tetragonal potassium vanadium oxide K3VO4 (I-42m), (101) surface
functional: r²SCAN
remark: on (101), nearest to O
energy of H2's fragments side by side in r2SCAN: 0.40 eV

ZrBeSi (P63/mmc), (10-12) surface
functional: r²SCAN
remark: on (10−12), next to Be and Zr
energy of H2's fragments side by side in r2SCAN: -2.58 eV

monoclinic gadolinium nickel carbide Gd4Ni3C5 (C2/m), (001) surface
functional: r²SCAN
remark: on (001), next to Gd and Ni
energy of H2's fragments side by side in r2SCAN: -1.40 eV

trigonal BaCu2GeS4 (P3_121), (10-14) surface
functional: r²SCAN
remark: on (10−14), next to Ba, Cu and S
energy of H2's fragments side by side in r2SCAN: 0.25 eV

Pt3SnBi5 (P2/m), (013) surface
functional: r²SCAN
remark: on (013), next to Pt and Sn
energy of H2's fragments side by side in r2SCAN: 0.06 eV

cubic manganese zinc gallium nitride Mn6ZnGaN2 (Fm-3m), (100) surface
functional: r²SCAN
remark: on the Mn2ZnGa side of (100), next to Mn and Zn
energy of H2's fragments side by side in r2SCAN: 0.21 eV

monoclinic AgAlP2S6 (C2), (001) surface
functional: r²SCAN
remark: on (001), next to Ag, Al and S
energy of H2's fragments side by side in r2SCAN: 1.45 eV

tetragonal hafnium tantalum germanide Hf2TaGe2 (P4/mbm), (211) surface
functional: r²SCAN
remark: on (211), next to Hf and Ta
energy of H2's fragments side by side in r2SCAN: -2.46 eV

orthorhombic SrMg4Ag intermetallic (Pmma), (001) surface
functional: r²SCAN
remark: on (001), next to Mg and Sr
energy of H2's fragments side by side in r2SCAN: -1.46 eV

hexagonal Hf4Al3 intermetallic (P6/mmm), (10-10) surface
functional: r²SCAN
remark: on the Hf2Al side of (10−10), next to Al and Hf
energy of H2's fragments side by side in r2SCAN: -1.63 eV

Heusler Co2FeSi, (110) surface
functional: r²SCAN
remark: on (110), next to Co and Fe
energy of H2's fragments side by side in r2SCAN: -1.50 eV

orthorhombic hafnium zirconium nitride HfZr3N (Pmn2_1), (010) surface
functional: r²SCAN
remark: on (010), next to Hf and Zr
energy of H2's fragments side by side in r2SCAN: -2.29 eV